Computed values

With r2SCAN on a learned potential's geometries, we obtain for an extra Ar atom in amorphous W2N (mean over cells) (remark: a learned potential made the glass; too high, as those sites weren't relaxed in DFT) a median energy of its other sites above the most stable of 5.64 eV.